| crystal | space group | functional | remark | CBM effective mass [mₑ] |
|---|---|---|---|---|
| MgAg<sub>2</sub>SnS<sub>4</sub> (magnesium silver tin sulfide) | I-4, #82 | r2SCAN+D3(BJ) | - | 0.20 |
| CdTa<sub>2</sub>O<sub>6</sub> (cadmium tantalum oxide) | Imm2, #44 | AM05 | doubtful | 0.74 |
| BeCdSe2 | Pna21 | r2SCAN | - | 0.19 |
| CaZn<sub>7</sub>O<sub>8</sub> (calcium zinc oxide) | P3m1, #156 | r2SCAN | - | 0.23 |
| Ag<sub>2</sub>HgGeS<sub>4</sub> | I-42m, #121 | v2-sregTM | - | 0.10 |
| AgGaSeTe | Cc, #9 | PBEsol+D3 | doubtful: this method may have relaxed the cell to another structure than the given one | 0.05 |
| Li<sub>2</sub>LuBiTe<sub>4</sub> (lithium lutetium bismuth telluride) | P2/m, #10 | PBEsol | doubtful | 0.23 |
| In<sub>3</sub>Ga<sub>4</sub>P<sub>4</sub>As<sub>3</sub> | R3m, #160 | HSE12s | - | 0.08 |